Simulation summary

Fe2IrPt (space group P4/mmm) by r²SCAN => mean Bader basin volume (Fe) 9.7 Å³, mean Bader basin volume (Ir) 17.2 Å³, mean Bader basin volume (Pt) 17.9 Å³